Q: What does DFT-LDA give for AlAg₃Co₄ in Cm (no spin)?
A: The density of states within about 0.2 eV of the Fermi level is 1.425 states/eV per atom.

Task: estimate the DFT (PBEsol) result for Sc3CuPt in P2/m.
Answer: density of states within about 0.2 eV of the Fermi level 0.921 states/eV per atom

Q: What does DFT-LDA give for PbWS2Se2 in P-3m1?
A: The density of states within about 0.2 eV of the Fermi level is 0.370 states/eV per atom.

Task: estimate the DFT (PBEsol) result for Mo₆AlNb in P4/mmm (+1.5% biaxial strain in the (001) plane).
Answer: density of states within about 0.2 eV of the Fermi level 0.893 states/eV per atom, energy relative to the unstrained cell 7.729 meV/atom and mean in-plane stress, positive in tension 5.347 GPa

Q: What does DFT (PBEsol) give for Al₂AgTe₄ in P4̄2m?
A: The density of states within about 0.2 eV of the Fermi level is 0.449 states/eV per atom, the shear modulus (Hill average) is 11.83 GPa, the Young's modulus (Hill average) is 31.70 GPa, the elastic constant C11 is 47.39 GPa, the elastic constant C12 is 34.57 GPa and the elastic constant C13 is 22.13 GPa.

Q: What does r2SCAN meta-GGA give for Au₂BaAs₂ in P2₁/m?
A: The density of states within about 0.2 eV of the Fermi level is 0.386 states/eV per atom.

Q: What does AM05 give for Zr₂Hf₂CN₃ in P3m1?
A: The density of states within about 0.2 eV of the Fermi level is 0.261 states/eV per atom.

Q: What does DFT (PBEsol) give for In₂Au₄Ca in I4/mmm?
A: The density of states within about 0.2 eV of the Fermi level is 0.294 states/eV per atom.

Q: What does v2-sregTM give for NdCuAl in P-62m?
A: The density of states within about 0.2 eV of the Fermi level is 0.971 states/eV per atom, the spin polarisation near the Fermi level is 54.12 % and the largest spin moment on one atom is 2.921 μB.

Q: What does LDA (VWN) give for β-Mo₂N (+3.6% shear strain between [110] and [001])?
A: The density of states within about 0.2 eV of the Fermi level is 0.699 states/eV per atom.

Q: What does DFT (PBEsol) give for Cu₇Fe in Fm3̄m?
A: The density of states within about 0.2 eV of the Fermi level is 0.895 states/eV per atom, the spin polarisation near the Fermi level is -69.56 % and the largest spin moment on one atom is 2.410 μB.

Q: What does rSCAN give for CsCl-type ScSb?
A: The density of states within about 0.2 eV of the Fermi level is 1.028 states/eV per atom and the mean Fermi velocity is 3.155 10⁵ m/s.